First-principles data

compound, space group, theory, calculated bandgap [eV]
ZrSrSO6, #149, GW (G0W0 from PBEsol), 4.3